{"compound": "Hg2TaF6", "space_group": "Cmmm", "method": "r2SCAN+rVV10", "mean atoms-in-molecules (AIM) charge on Hg [e]": 0.48, "mean atoms-in-molecules (AIM) charge on Ta [e]": 3.28, "mean atoms-in-molecules (AIM) charge on F [e]": -0.71}
{"compound": "TiTa4Fe5", "space_group": "P4/mmm", "method": "r2SCAN meta-GGA", "3d-projected local density of states at the Fermi level per eV per titanium atom": 0.40, "5d-projected local density of states at the Fermi level per eV per tantalum atom": 0.60, "3d-projected local density of states at the Fermi level per eV per iron atom": 0.46}
{"compound": "CuRhS2", "space_group": "R3m", "method": "r2SCAN meta-GGA", "ratio of bulk modulus to shear modulus": 2.53, "longitudinal sound velocity [km s⁻¹]": 5.56, "speed of sound (transverse waves) [km s⁻¹]": 2.83, "vm [km s⁻¹]": 3.17, "TD [K]": 373, "minimum lattice thermal conductivity [W m-1 K-1]": 0.98}
{"compound": "Pd3BiTe", "space_group": "P2/m", "method": "r2SCAN meta-GGA", "lightness (L*)": 78, "a*": 0.00, "b*": 4, "C* (CIELAB color)": 4}
{"compound": "MgAg6Ga5", "space_group": "C2/m", "method": "r2SCAN meta-GGA", "volume-specific absorption cross-section σ_abs/V of a small sphere in H₂O (400–700 nm) [μm²/μm³]": 8.4, "volume-specific absorption cross-section σ_abs/V of a small sphere in H₂O (700–1350 nm) [μm²/μm³]": 2.1}
{"compound": "K3Li2F6", "space_group": "Fmmm", "method": "r2SCAN meta-GGA", "K 3p electron count per atom (filled states)": 6.0, "barycentre of the filled part of the K 3p band referenced to the Fermi energy [eV]": -9.47, "F 2p electron count per atom (filled states)": 5.7, "barycentre of the filled part of the F 2p band referenced to the Fermi energy [eV]": -1.09}
{"compound": "Sc4Ir5Zn", "space_group": "P4/mmm", "method": "r2SCAN meta-GGA", "shortest Ir–Zn bond length [angstrom]": 2.66, "shortest Sc–Ir bond length [angstrom]": 2.74}
{"compound": "Y2Ni3CuGe4", "space_group": "P-4m2", "method": "r2SCAN meta-GGA", "imaginary part of the interband dielectric function at 3 eV": 10, "imaginary part of the interband dielectric function at 5 eV": 9.7}